Calculations on the reaction Br* + H* → HBr(g) (recombinative desorption) at an atom of a step's edge and a top atom bonded to it (Si-Br and C-H) on bilayer-stepped 4H-SiC(000-1), otherwise H-saturated (2.62 nm² slab cell) with transition-state theory on RPBE//r2SCAN+rVV10 (remark: r2SCAN+rVV10 missed its lab check on barriers; the products lie above the transition state; the saddle may be that of another motion) yield a log10 of the rate constant of crossing the barrier in s⁻¹ (1100 °C) of 3.2, a log10 of the rate constant of crossing the barrier in s⁻¹ (1350 °C) of 5.0 and a log10 of the rate constant of crossing the barrier in s⁻¹ (1600 °C) of 6.4.